DFT results

Compound; Symmetry; Functional; Remark; Result
NiSb2F12; P-1, triclinic; r2SCAN+U+rVV10; -; "rms vibrational amplitude of nickel along a single axis at T = 0 K 0.042 Å; rms vibrational amplitude of antimony along a single axis at T = 0 K 0.035 Å; rms vibrational amplitude of fluorine along a single axis at T = 0 K 0.065 Å"
CeZrF7; P21, monoclinic; r2SCAN+U; without LO-TO splitting; highest-frequency Γ mode without LO–TO splitting 622 cm-1